Crystal; Space group; System; Functional; Result; measured
intermetallic VNi; P4/mmm; -; LDA; "electronic density of states near the Fermi level (within about 0.2 eV) 0.938 states/eV per atom; mean Fermi speed 3.647 10⁵ m/s"; -
Nb2Ti2BiSb (niobium titanium bismuth antimonide); I4mm; -; PBEsol; electronic density of states near the Fermi level (within about 0.2 eV) 0.805 states/eV per atom; -
intermetallic TiMo4; C2/m; -; TM; electronic density of states near the Fermi level (within about 0.2 eV) 0.619 states/eV per atom; -
NiPdSi (nickel palladium silicide); P4/nmm; -; PBEsol; electronic density of states near the Fermi level (within about 0.2 eV) 0.432 states/eV per atom; -
CdRhCl6 (cadmium rhodium chloride); R-3; -; MS0; electronic density of states near the Fermi level (within about 0.2 eV) 0.792 states/eV per atom; -
LaRuPbSi (lanthanum ruthenium lead silicide); P2_1/m; -1% uniaxial strain along [010]; optB88-vdW; electronic density of states near the Fermi level (within about 0.2 eV) 0.421 states/eV per atom; -
Ti2TaC (titanium tantalum carbide); P6_3/mmc; -; rev-vdW-DF2; electronic density of states near the Fermi level (within about 0.2 eV) 0.937 states/eV per atom; -
CrB-type scandium monosilicide; -; at 8 GPa; MS1; "electronic density of states near the Fermi level (within about 0.2 eV) 0.462 states/eV per atom; mean Fermi speed 4.777 10⁵ m/s"; -
intermetallic Y5Cu4Al; P4/mmm; on the lattice of Sc5Cu4Al; PBEsol; "electronic density of states near the Fermi level (within about 0.2 eV) 0.540 states/eV per atom; G_VRH 51.40 GPa; VRH-averaged elastic modulus E 138.5 GPa; single-crystal elastic constant C11 189.9 GPa; single-crystal elastic constant C12 127.1 GPa; single-crystal elastic constant C13 134.5 GPa"; -
LaPb; Pm-3m; on the lattice of LaIn; r²SCAN; "electronic density of states near the Fermi level (within about 0.2 eV) 1.285 states/eV per atom; mean Fermi speed 4.221 10⁵ m/s; single-crystal elastic constant C11 -1.97 GPa; single-crystal elastic constant C12 92.35 GPa; single-crystal elastic constant C44 -19.08 GPa"; -
intermetallic AgCu4NiSn2; Pm; +2% biaxial strain in the (010) plane, other dimensions held; r²SCAN; "electronic density of states near the Fermi level (within about 0.2 eV) 0.383 states/eV per atom; E(ε) − E(0) 8.008 meV per atom; mean in-plane stress (negative in compression) 4.372 GPa"; -
intermetallic NbCu2Al; P4/mmm; -; HSE06; "electronic density of states near the Fermi level (within about 0.2 eV) 0.441 states/eV per atom; mean Fermi speed 6.362 10⁵ m/s; G_VRH 69.35 GPa; VRH-averaged elastic modulus E 179.8 GPa; single-crystal elastic constant C11 209.1 GPa; single-crystal elastic constant C12 119.6 GPa"; -
intermetallic Pd4Ag5; Immm; on the lattice of Pd4Cu5; PBEsol; "electronic density of states near the Fermi level (within about 0.2 eV) 0.363 states/eV per atom; G_VRH 98.36 GPa; VRH-averaged elastic modulus E 272.7 GPa; Poisson's ratio from the Hill-averaged bulk and shear moduli 0.386; polycrystalline longitudinal elastic wave velocity vl 6.192 km/s; S-wave velocity of the polycrystalline material 2.665 km/s"; -
TaNbInC (tantalum niobium indium carbide); P-3m1; -; AM05; electronic density of states near the Fermi level (within about 0.2 eV) 0.416 states/eV per atom; -
intermetallic Hf3Sn; P6_3/mmc; -; HSE03; electronic density of states near the Fermi level (within about 0.2 eV) 0.689 states/eV per atom; -
iron monotelluride (FeTe); Fm-3m; on the lattice of GaTe; WC; "electronic density of states near the Fermi level (within about 0.2 eV) 2.933 states/eV per atom; mean Fermi speed 1.636 10⁵ m/s; spin polarisation near the Fermi level -80.99 %; maximum local spin moment 3.111 Bohr magnetons"; unstrained FeTe (P4/nmm): ordered moment = 2 μB (for Fe, approximate, slightly off-stoichiometric)